Formula  Symmetry  Case  Theory  Calculated bandgap [eV]  expt.
ordered Nb0.4Ta0.6C  C2/m  -  GGA-PBE  0.00  -
ilmenite-type zinc metatitanate  -  +1.6% uniaxial strain along [11-20]  vdW-DF  3.06  unstrained ZnTiO3 (R-3): band gap 3.1 eV